DFT results

| formula | symmetry | system | method | computed minimum direct band gap [eV] | experiment |
|---|---|---|---|---|---|
| NbLuO4 | P21 | - | DFT-PBEsol | 2.814 | - |
| SnC2O6 | C222 | - | HSE06@PBE | 4.015 | - |
| rock-salt BaSe | - | - | GW (G0W0 from PBE) | 3.318 | smallest direct gap 3.66 eV (NaCl type, single crystal, 2 K, direct gap at X point) |
| WSSe | - | sheet | DFT-r2SCAN | 1.798 | - |
| ScIn2BN4 | C2/m | - | revTPSS | 0.256 | - |
| LiCuS | P63/mmc | +3% biaxial strain in the (0001) plane, other dimensions held | DFT-PBEsol | 0.465 | - |
| Cs2TlInBr6 | Fm-3m | at 1.5 GPa | HSE06+D3(BJ) | 2.813 | - |
| W3S5Te | - | atomically thin sheet, biaxially strained in plane by +1.5% | GFN1-xTB (tight binding) | 1.914 | - |
| TaSbO5 | Cmmm | - | DFT-r2SCAN | 0.640 | - |
| Al5Ga3N8 | P-4 | - | PBE+D3(BJ) | 3.059 | - |
| Ga2S2Te | I41md | -1.2% biaxial strain in the (001) plane | DFT-PBE | 2.032 | - |
| Sn3Zn2O8 | P63mc | - | HSE06@PBE | 3.285 | - |